DFT results

## rhombohedral Ga3MnSc4 [R-3m, #166]
r2SCAN + SOC results
orbital moment per Mn atom (M ∥ c): 0.009 μB
orbital contribution to the Mn magnetic moment with spins oriented along the a axis: 0.016 μB

## tetragonal In2CuIr2FeTi2 [P-4m2, #115]
r2SCAN + SOC results
orbital moment per Fe atom (M ∥ c): 0.074 μB
orbital contribution to the Fe magnetic moment with spins oriented along the a axis: 0.070 μB